one-shot HSE06 on r2SCAN+rVV10 orbitals and geometries gives free-standing rs-MgO(100) (bulk space group Fm-3m, thickness of 8 cation layers) (ε_xx = ε_yy = -2%, clean slab) (remark: not checked against measurements) a surface energy σ (mean of both faces, relative to the equally strained crystal) of 0.88 J m⁻², an energy relative to the bulk rock salt (Fm-3m) phase without strain of 138.2 meV per cation and an energy of the equally strained crystal that it was cut from relative to the bulk rock salt (Fm-3m) phase without strain of 23.0 meV per cation.
r2SCAN+rVV10 predicts that a substrate-free Hf0.5Zr0.5O2 film 3 cation layers thick, cut parallel to the (111) plane of the monoclinic P21/c crystal (Hf and Zr ordered on alternating planes, unpassivated) (remark: not checked against measurements) has a surface energy σ (mean of both faces) of 1.62 J m⁻², an E − E(bulk monoclinic P21/c) of 825.1 meV per cation and a vacuum-level difference ΔE_vac between the two sides (absolute value) of 0.01 eV.
r2SCAN+rVV10 predicts that a free-standing (001) film of 6 cation layers cut from monoclinic (P21/c) HfO2 (with 1 × (O replaced by NH) on each face per 26 Å² cell) (remark: not checked against measurements) has a surface energy σ (mean of both faces, relative to the crystal and free NH3 and H2O at 0 K) of 2.67 J m⁻², an E_rel w.r.t. bulk monoclinic P21/c, NH3(g) and H2O(g) at 0 K of 731.0 meV per cation and a reaction energy relative to the bare film per O replaced by NH, with NH3 consumed and H2O released (negative if favorable) of 1.040 eV.
r2SCAN on r2SCAN+rVV10 geometries predicts that a substrate-free ZrO2 film 5 cation layers thick, cut parallel to the (-111) plane of the monoclinic P21/c crystal (HF adsorbed on both faces, 4 per 44 Å² on each) (remark: not checked against measurements) has a surface energy σ (mean of both faces, relative to the crystal and free HF at 0 K) of -1.11 J m⁻², a formation energy relative to monoclinic P21/c bulk and gas-phase HF at 0 K of -307.7 meV per cation and an E_ads per HF on the clean slab (negative if exothermic) of -1.559 eV.
PBEsol on r2SCAN+rVV10 geometries predicts that a freestanding (001) film of orthorhombic TiO2 (brookite, space group Pbca) with a thickness of 6 cation layers (planes indexed using lattice constants 9.2, 5.4, 5.1 Å, surface oxygen replaced by NH, 2 on each face of the 50 Å² cell) (remark: not checked against measurements) has a surface energy σ (mean of both faces, relative to the crystal and free NH3 and H2O at 0 K) of 1.60 J m⁻² and a reaction energy relative to the bare film per O replaced by NH, with NH3 consumed and H2O released (negative if favorable) of 0.888 eV.
r2SCAN+rVV10 predicts that the 6-cation-layer free-standing (10-10) slab of hexagonal wurtzite GaN (P63mc) (2 by 1 cell, each surface having taken up 2 H2O for every 33 Å²) (remark: this method missed its lab check) has a surface energy σ (mean of both faces, relative to the crystal and free H2O at 0 K) of -0.43 J m⁻² and an E_ads per H2O on the clean slab (negative if exothermic) of -2.601 eV.
RPBE//rev-vdW-DF2 predicts that the (201) surface of RhSi in Pnma (outer planes as cut: Rh/Si/Si/Rh at depths of 0.0/0.3/0.7/1.1 Å, axes: 5.6 × 3.1 × 6.4 Å) (remark: not checked against measurements) has a surface energy σ of 1.99 J m⁻².